Calculated properties

Task: estimate the r²SCAN+rVV10 with HSE06 band edges result for F-43m AlP(110) on Pnma NdScO3(100) (remark: 4f levels left out).
Answer: valence-band offset (film minus the substrate) 2.29 eV and conduction-band offset (film minus the substrate) -1.57 eV

Q: What does r²SCAN+rVV10 give for P-6m2 InSe(0001) on Fm-3m LiI(100)?
A: The work of separation (WoS) is 0.179 J/m^2, the closest atomic contact across the interface is 3.69 angstrom and the interface dipole Δ is 0.139 eV.

Task: estimate the r²SCAN+rVV10 with HSE06 band edges result for a Ru(0001) (P6<sub>3</sub>/mmc)/Na<sub>2</sub>S(111) (Fm-3m) Schottky contact (remark: this method failed a lab check: a barrier's change between two metals on one substrate).
Answer: electron barrier height 1.87 eV and hole barrier height 1.72 eV

Q: What does r²SCAN+rVV10 give for NbTe<sub>4</sub>(110) (P4/mcc) deposited on TaTe<sub>4</sub>(110) (P4/mcc), fit 2?
A: The work of separation (WoS) is 0.645 J/m^2, the closest atomic contact across the interface is 2.94 angstrom and the work function of the film minus that of the substrate is 0.0686 eV.

Q: What does HSE06 with spin–orbit coupling give for the Al<sub>x</sub>Ga<sub>1−x</sub>As (x = 0.875)/Ge heterojunction on Ge(110)?
A: The valence-band offset (first layer minus the second layer) is -1.17 eV, the calculated band gap E<sub>g</sub> of the first layer is 1.96 eV and the calculated band gap E<sub>g</sub> of the second layer is 0.716 eV.

Task: estimate the r²SCAN+rVV10 with HSE06 band edges result for a MgAg(100) (Pm-3m)/SiC(110) (F-43m) Schottky contact (remark: this method failed a lab check: a barrier's change between two metals on one substrate).
Answer: electron barrier height 0.710 eV and hole barrier height 1.51 eV

Q: What does HSE06 with spin–orbit coupling give for InP/In0.625Al0.1875Ga0.1875As on InAs0.875P0.125(001)?
A: The conduction-band offset (second layer minus the first layer) is -0.219 eV, the valence-band offset (first layer minus the second layer) is -0.242 eV, the calculated band gap E<sub>g</sub> of the first layer is 1.06 eV and the calculated band gap E<sub>g</sub> of the second layer is 0.595 eV.

Task: estimate the r²SCAN+rVV10 result for P42/mnm V8N(100) on Pm-3m Sr3BiN(110) (remark: this method failed a lab check: work of separation).
Answer: work of separation (WoS) 2.08 J/m^2

Q: What does r²SCAN+rVV10 give for SrBi<sub>2</sub>O<sub>4</sub>(100) (C2/m) deposited on Ta<sub>3</sub>N<sub>5</sub>(001) (Cmcm)?
A: The work of separation (WoS) is 1.15 J/m^2, the closest atomic contact across the interface is 1.97 angstrom and the interface dipole Δ is -2.09 eV.

Q: What does r²SCAN+rVV10 give for Cu<sub>15</sub>Si<sub>4</sub>(110) (I-43d) deposited on Cu(100) (Fm-3m)?
A: The work of separation (WoS) is 3.18 J/m^2, the closest atomic contact across the interface is 2.33 angstrom and the work function of the film minus that of the substrate is -0.0667 eV.

Task: estimate the r²SCAN+rVV10 result for CoGa(110) (Pm-3m) deposited on K<sub>2</sub>O(111) (Fm-3m) (remark: this method failed a lab check: work of separation).
Answer: work of separation (WoS) 0.586 J/m^2

Task: estimate the r²SCAN with HSE06 band edges result for InGaAs<sub>2</sub>(110) with a Lu overlayer (remark: this method failed a lab check: a barrier's change between two contacts on one III–V crystal; this method failed a lab check: a barrier's change between two nitrides or other such compounds on Si or Ge).
Answer: electron barrier height -0.143 eV and hole barrier height 0.662 eV